DFT results

crystal, symmetry, case, theory, remark, result
non-crystalline HfO2 layer over a non-crystalline In2O3 underlayer, -, added F atom (bonded to 2 In at 2.09 to 2.15 Å with an angle of 109°; 1.5 Å into the amorphous In2O3 from the interface) at an O vacancy with added 2 F (charge 0; 0.8 Å into the amorphous In2O3 from the interface) in a stack, HSE06 ΔSCF, atoms' shifts narrowly missed their lab check; one small model of the interface, F 1s BE vs. amorphous In2O3 VBM (calibrated to one measured line) 681.90 eV
Al4Ca, I4/mmm, interstitial Ca, RPBE, the same calculation in r2SCAN missed its lab check on diffusion in compounds; a lower path may exist, "activation energy for migration within the ab plane 1.05 eV; activation energy for diffusion in the basal plane (formation + migration), stoichiometric crystal at 300 °C 4.73 eV; c-axis migration barrier 1.08 eV; Q∥c (formation plus migration), stoichiometric crystal at 300 °C 4.77 eV"
interstitial oxygen in amorphous indium gallium zinc oxide (In:Ga:Zn = 3:1:1), -, "at a site where it rests at charge 0 as a peroxide ion, with O bonded to Ga at 1.95 Å, Zn at 2.14 Å, In at 2.30 Å, and O bonded to Zn at 2.09 Å, In at 2.26 Å, In at 2.43 Å", DD-PBE0, "a learned potential made the glass; not checked against measurements, and a related check on crystals missed; a single hole may be bound too weakly; one site in one model; includes a lasting rearrangement of the glass", trap depth Ec − Et (0/1-) 0.75 eV; trap depth Ec − Et (1-/2-) 1.53 eV; trap level Et − Ev (0/1-) 2.26 eV; trap level Et − Ev (1-/2-) 1.47 eV
"OH/H-terminated Si(100)-(2×1) (one of each per dimer, all OH on the same side of the dimer row)", -, "O atom (in a molecule with no bond to the surface; bonded to H and C; accepting an H bond from O, donating an H bond to O) of intact adsorbed iPrOH, adsorption density 0.85 nm⁻²", HSE06 ΔSCF on r2SCAN+rVV10 geometries, -, "O 1s BE (vs. E_vac of the adsorbate-free surface, one-point calibration to experiment) 536.99 eV"
"ZrO2:(La,Ta) in the polar Pca2₁ phase, on 6.25% and 6.25% of cation sites respectively", -, "(001) film, εxx = εyy = +2%, single SQS cell (Zr28La2Ta2O64)", LDA, not checked against measurements, calculated band-gap energy (counting any defect levels) 3.6 eV
the gas-phase dissociative electron attachment e⁻ + RhF(OH) → RhF + OH⁻, -, -, PBE0-D3(BJ)//ωB97X-D3(BJ), not checked against measurements, thermochemical threshold Eth(0 K) 1.85 eV
"RhSi deposition by thermal ALD on (011)-oriented, silicon-terminated RhSi (isostructural with MnP, b < a < c) exposed to Rh(CH2CHCH2)(CO)2 and then SiH4 in each cycle", -, "doses: 10 Pa for 2 s then 100 Pa for 10 s, with 5 s purges", a mean-field microkinetic model on rev-vdW-DF2 (worse than guessing on published processes), "this model missed its lab check; growth from the precursor alone may be false; the model has no sink for the precursor's carbon, so any that stays limits growth; no sign that the precursor is stable; the precursor may go on decomposing, so the real window may end far lower; the film may be impure; a dose's limit may be the assumed depth at some temperatures", ALD window upper limit (scan range 50–400 °C) 325 °C
vacant O site in a metal–insulator–metal structure of orthorhombic Hf0.5Zr0.5O2 and (111)-oriented TiN electrodes with 5.6 extra O atoms per square nanometer, -, "6.7 Å from the surface atomic plane of the electrode at interface 2, on an orthorhombic Hf0.5Zr0.5O2 site coordinated to 2 Hf and 2 Zr, areal concentration 6.3×10¹³ cm⁻²", LAK, one site in one model; not checked against measurements, "defect formation energy, EF set by the metal electrode, μ from the total energy of the O2 molecule 6.40 eV; energy change on transferring O from this site to an interstitial site within the gate metal (negative if favorable) 7.87 eV; E_scav(O), this site → pre-existing V_N in the electrode (negative = exothermic) 1.56 eV; energy to move O from this site to the nearer interface (negative if favorable) 2.67 eV"